Crystal; Symmetry; Case; Method; Vacuum work function [eV]
Ba2In4Pd5; Fmmm; (010) face, terminated by Ba2Pd over 2 In; r2SCAN; 2.50
LuNiO3; P21/c; (010) face, terminated by 2 O over Lu; r2SCAN; 5.62
C15Ce12Re5; P-62m; (0001) face, terminated by Ce6Re2C6 over Ce6Re3C9; r2SCAN; 3.01
GeHfS; P4/nmm; (100) face, terminated by GeHfS over GeHfS; r2SCAN; 4.44
antiperovskite Ca3GeN; -; (100) face, terminated by CaGe over Ca2N; r2SCAN; 3.38
C3Ta2V2; C2/m; (100) face, terminated by Ta over V; r2SCAN; 4.86
Zr6Rh7Al16; Fm-3m; (111) surface, ending in 3 Al over Rh4Al2; r2SCAN; 4.45
vacancy-ordered double perovskite I6PdRb2; -; (110) face, terminated by 2 I over Rb2PdI2; r2SCAN+rVV10; 5.80
Mo6SbS8; R-3; (10-11) surface, ending in Sb over S; r2SCAN; 3.91
FeIr3; I4/mmm; (001) surface, ending in 2 Ir over FeIr; r2SCAN; 5.26
ordered CdSnSb1.5P0.5; C2; (110) face, terminated by Cd over Sb; r2SCAN+rVV10; 3.45
In4Sr; C2/m; (001) face, terminated by In over In and In; r2SCAN; 4.20